F7 N3 Ni2 O3 (P1, No. 1) was studied in r2SCAN+rVV10, where its incompressibility equals 38 GPa.